ordered Hg<sub>0.5</sub>Zn<sub>0.5</sub>Te (space group #156), antimony incorporated on the tellurium sublattice (Sb<sub>Te</sub>) (next to 4 Hg), 1 in 16 by r2SCAN → substitution energy 0.8 eV
SrLa2Cu6 (space group P6/mmm), (10-10) surface, 19.1 Å film by r2SCAN → density of states within about 0.2 eV of the Fermi energy 0.689 states/eV per atom
Hf<sub>2</sub>Ti<sub>3</sub>N<sub>4</sub> (space group #164), carbon incorporated on the nitrogen sublattice (C<sub>N</sub>) (site 2 of 2), 1 in 16 by HSE06 → substitution energy 1.2 eV
Mn<sub>3</sub>Ge(10-11) (space group #194), 15.0 Å film by HISS → calculated band-gap energy 0.0 eV [experimental value: bulk Mn3Ge (phase not stated): band gap 0 eV (a metal, no gap)]
T′-phase La<sub>2</sub>CuO<sub>4</sub>, rhenium incorporated on the copper sublattice (Re<sub>Cu</sub>), 1 in 5 by PBEsol → density of states within about 0.4 eV of the Fermi energy 0.180 states/eV per atom, degree of spin polarisation around E<sub>F</sub> 33.14 %, total magnetization of the cell 0.928 Bohr magnetons, largest local magnetic moment (spin contribution) 0.393 Bohr magnetons
Ca2MgAu (space group P4/mmm), (110) surface, 5.1 Å film by SG4 (remark: doubtful: it includes the strain energy of another functional's geometry) → γ<sub>surf</sub> 0.6 J/m2
Sn<sub>3</sub>AsTe<sub>2</sub>, (110)-oriented slab, about 12 Å thick (on the ordered crystal's own axes), with Ti for the outermost Sn by PBEsol → degree of spin polarisation around E<sub>F</sub> 77.80 %, largest local magnetic moment (spin contribution) 1.169 Bohr magnetons
FePt<sub>2</sub>Au (space group #123) by PET-OMat-S (machine-learned potential) → bulk modulus B 166 GPa
PtSSe (space group #12) by HSE12 → calculated direct band gap 1.469 eV
CuAgIn<sub>2</sub>Sn<sub>2</sub>Se<sub>8</sub> (space group #44) by r2SCAN → formation energy per atom -0.5 eV atom⁻¹
Al<sub>2</sub>SiO<sub>5</sub> (space group #58), antimony incorporated on the silicon sublattice (Sb<sub>Si</sub>), 1 in 4 by AM05 → calculated largest energy gap near the Fermi level 2.637 eV, calculated HOMO-LUMO energy gap ΔE<sub>HL</sub> 0.188 eV [experimental value: undoped Al2SiO5 (andalusite, Pnnm): band gap 9.2 eV (300 K, normal-incidence specular reflectance)]
Hf<sub>2</sub>Ti<sub>4</sub>In<sub>3</sub> (space group #12), neutral antisite hafnium on the titanium sublattice (Hf<sub>Ti</sub>) (next to 1 Hf, 6 In and 5 Ti), 27-atom cell, from the pure elements by PBEsol → ΔE<sub>f</sub> 0.0 eV
BaSrPt<sub>2</sub>Al<sub>3</sub> (space group #8) by PET-MAD-S 1.6 (machine-learned potential) → polycrystalline shear wave velocity 2.223 km s⁻¹, elastic-constant Debye temperature T<sub>D</sub> 258.0 K
LaCoAs<sub>2</sub> (space group #129) by PET-OMat-S (machine-learned potential) → lowest optical phonon frequency at Γ (imaginary shown as negative) -46.71 cm⁻¹
CaMg4Rh (space group Pmma) by HSEsol → density of states within about 0.4 eV of the Fermi energy 0.442 states/eV per atom
α-Sr2VO4 (space group I4/mmm), (100) surface, 9.4 Å film by vdW-DF (remark: doubtful: it includes the strain energy of another functional's geometry) → γ<sub>surf</sub> 1.2 J/m2